First-principles data

* second intermediate in the aqueous cleavage of the Hf-N bond of HfF3-NH2 (a cluster model of the oxidised surface of a nitride of Hf) by H2O2 (keeping its O-O bond), 3 further explicit waters, etchant at 1 mol/L, a path on which the metal first binds the new group; at this point: with the bond whole and a new group other than water on the metal: B3LYP-D4/C-PCM distance between the central Hf and the leaving N 2.371 Å
* a single Al adatom on Mo(211): r2SCAN+rVV10 (remark: the slab's magnetism may be an artefact) minimum adatom–Mo distance at the TS of the lowest-barrier hop 2.63 Å, h$_{TS}$ of the easiest hop (zero at the clean surface's outermost atom) 1.36 Å, Bader charge at the saddle point of the lowest-barrier hop 0.52 e, absolute value of the Hirshfeld-projected spin moment on the adatom, easiest-hop TS 0.01 Bohr magnetons
* amorphous Si3N4 with 4.3 NH2 and 4.3 NH per nm², band of the symmetric N-C stretch of CH3 bonded to N (mixed with the rock of CH3 bonded to N; the higher in wavenumber of 2 such; 2 modes per cell) at the reacting site after the step N-H* + Hf(NMe2)4 → N-Hf(NMe2)3* + HNMe2, 1.2 nm² cell: rev-vdW-DF2 (remark: not checked against measurements; one small patch, and a learned potential made the glass; the product may have lower forms) surface-normal component of the infrared intensity per cell 17 km/mol
* P-4m2 phase of Si$_{3}$Ge with nitrogen substituted for 3.12% of its germanium atoms (3.8×10²⁰ dopants per cm³), ordered alloy, periodic array of neutral dopants, at the undoped r2SCAN lattice, site symmetry m, no spin-orbit coupling: r²SCAN (remark: not checked against measurements; another form is close in energy, and other methods may prefer it) doping-induced valence band edge shift (aligned at the host cores) -0.020 eV, spectral weight P$_{Km}$(k) of the valence band edge state 93 %, atom-projected weight of N at the valence band edge E$_{V}$ 1.0 %, exchange splitting of the valence band maximum (minority minus majority spin) -0.006 eV
* unpassivated (10$\bar{1}$0) face of wurtzite ZnO, ordered monolayer of the carboxylic acid C3H6O2 (R-COOH → RCOO* + H*, R = ethyl, H* on a surface anion), 3.98 molecules per nm², 2 per cell: rev-vdW-DF2 (remark: not checked against measurements) monolayer formation energy per molecule from the uncoated substrate and the vapor (negative values favorable) -2.19 eV, ΔE$_{rxn}$ per unit area (vs uncoated surface + gas, negative if exothermic) -8.7 eV/nm²
* diamond cubic Si, Bi$_{\mathrm{Si}}$–Zn$_{\mathrm{Si}}$, charge 0, spin 1/2, about Cs symmetry, nucleus: Si with 4 Si at 2.35 to 2.36 Å, 6.05 Å from the atom with the most spin, mean of 2 alike: DD-PBE0 on HSE06 geometries (remark: probably depends on the cell's size; the isotropic part lacks core polarization) ²⁹Si Fermi contact term -4.90 MHz, A$_{dip}$(²⁹Si) (A∥ = A$_{iso}$ + 2A_dip) -3.65 MHz
* HfZrO$_{4}$ (Pc, no. 7), Vac$_{\mathrm{O}}$–H$_{\mathrm{i}}$, on the O site with 2 Hf + 1 Zr neighbours at a mean 2.11 Å, net spin 1 μB at charge +2 and 0 μB at charge +1, in a metastable form at charge +1: HSE06 (remark: one charge is never the lowest (negative U); the pair isn't bound at some charges; the host also self-traps holes; such energies were too low in their lab check) vertical PL energy, valence band hole captured by the defect at q = +1 3.13 eV, vertical optical transition energy for hole ionization at q = +2 4.96 eV
* N$_{2}$H$_{4}$* → NH$_{2}$NH* + H* on Ru(10$\bar{1}$5) precovered with 0.6 cymene nm⁻², 1.69 nm² cell, cymene: p-cymene: harmonic transition-state theory on optB88-vdW//rev-vdW-DF2 (remark: the same calculation in rev-vdW-DF2 missed its lab check on clean surfaces' barriers; the search may have missed a lower arrangement of the layer) log10 k$_{fwd}$ (s⁻¹) at 200 °C 8.3, log10 k$_{fwd}$ (s⁻¹) at 300 °C 9.1, log10 k$_{fwd}$ (s⁻¹) at 400 °C 9.8, 300 °C reverse rate constant per site at unit coverages, log10(k/s⁻¹) 5.0
* In$_{2}$O$_{3}$(111) (bixbyite, clean surface), surface In atom (bonded to 4 O, and to F of the adsorbate; 0.8 Å below the adsorbate-free surface's top heavy atom; one of 2 alike) beside reacted NF3 (split into NO (with O from the slab, on O) and 3 × F (on In)), coverage 0.56 per nm²: HSE06 ΔSCF on r2SCAN+rVV10 geometries (remark: its lab check passed, but had no case like this; its calibration, in a metal, may not carry over; other products may be lower) In 3d5/2 core-level binding energy (CLBE, from the surface's pre-adsorption vacuum level, aligned to one measured peak) 449.77 eV
* H/anatase TiO$_{2}$(101) (single adatom, bare surface): rev-vdW-DF2 (remark: the same calculation in r2SCAN+rVV10 missed its lab check on barriers) adatom migration barrier for hopping in the most favourable direction 0.686 eV, hopping diffusion barrier along the second easiest direction 1.202 eV
* α-Al$_{2}$O$_{3}$, Zn$_{\mathrm{Al}}$–H$_{\mathrm{i}}$, charge +2, spin 1, about C1 symmetry, nucleus: O with 3 Al at 1.88 to 2.00 Å, 2.72 Å from the atom with the most spin: r2SCAN on HSE06 geometries ¹⁷O quadrupole coupling constant -10.6 MHz, Voronoi atomic spin population ρ 0.682 electrons
* Mo$_{3}$Al (Pm$\bar{3}$n, no. 223), Sb solute, rich limits set by the pure elements or spontaneous vacancies, ignoring other compounds: PBEsol on r2SCAN geometries (remark: the same calculation in r2SCAN missed its lab check; this route is in doubt) equilibrium activation energy for diffusion by the Mo vacancy mechanism, relative to its most stable site (Mo-rich limit) 7.68 eV, activation energy for Mo-vacancy-mediated diffusion at equilibrium under Al-rich conditions, referenced to the most stable site 6.09 eV